First-principles data

diamond cubic Si (space group Fd-3m), Pt on Si's site next to Sb on Si's site, net spin 1 μB at charge 0 and 0 μB at charge -1
functional: HISS
remark: the spin is unsure; such values missed their lab check
relaxation energy (charge 0, from the geometry of charge -1): 0.22 eV
Huang Rhys factor (charge 0, from the geometry of charge -1): 16
effective phonon energy (charge 0, along the 0/-1 configuration coordinate): 14 meV
relaxation energy (charge -1, from the geometry of charge 0): 0.19 eV
Huang Rhys factor (charge -1, from the geometry of charge 0): 12
effective phonon energy (charge -1, along the 0/-1 configuration coordinate): 16 meV

zinc-blende GeSi (space group F-43m), Rh on Si's site
functional: HSE06
remark: unreliable, as a larger cell changes the relaxation energy greatly
relaxation energy (electron capture at charge +1): 0.18 eV

zinc-blende GaAs (space group F-43m), F on As's site, net spin 0 μB at charge +2 and 1 μB at charge +1
functional: HSE06
remark: one charge is never the lowest (negative U); such values missed their lab check
relaxation energy (charge +2, from the geometry of charge +1): 0.56 eV
Huang Rhys factor (charge +2, from the geometry of charge +1): 41
effective phonon energy (charge +2, along the +2/+1 configuration coordinate): 13 meV
relaxation energy (charge +1, from the geometry of charge +2): 0.35 eV
Huang Rhys factor (charge +1, from the geometry of charge +2): 27
effective phonon energy (charge +1, along the +2/+1 configuration coordinate): 13 meV

wurtzite GaN (space group P63mc), v_N–As_N, N↑ − N↓ equivalent to 1 μB at q = 0 and 0 μB at q = -1
functional: HISS
remark: such values missed their lab check
relaxation energy (charge 0, from the geometry of charge -1): 0.78 eV
Huang Rhys factor (charge 0, from the geometry of charge -1): 26
effective phonon energy (charge 0, along the 0/-1 configuration coordinate): 26 meV
relaxation energy (charge -1, from the geometry of charge 0): 0.80 eV
Huang Rhys factor (charge -1, from the geometry of charge 0): 24
effective phonon energy (charge -1, along the 0/-1 configuration coordinate): 29 meV